DFT results

DFT-PBEsol run on diffusion of the interstitial H along the (112)[1-10] symmetric tilt grain boundary in C11b MoSi2 (remark: not checked against measurements) finished: ΔE_seg (reference: same defect in bulk MoSi2, negative = segregation favored) = -0.92 eV